{"compound": "a free-standing (100) film of 6 cation layers cut from θ (C2/m) Al2O3", "system": "indexed on a 11.8 × 2.9 × 5.6 Å cell, 2×1 cell, with 2 H2O taken up on each face per 33 Å² cell", "method": "LDA on r2SCAN+rVV10 geometries", "remark": "not checked against measurements", "total energy referenced to the bulk alpha phase (corundum structure, R-3c) and isolated H2O molecules (T = 0 K) [meV per cation]": 96.1, "energy of the crystal that it was cut from relative to the bulk α (corundum, R-3c) phase [meV per cation]": 127.8}